Computed values

MACE-MPA-0 (machine-learned potential) predicts that Mn2Te3 (manganese telluride) [No. 167] (+0.8% (0001) biaxial strain) has a volume of 26.0 Å³/atom.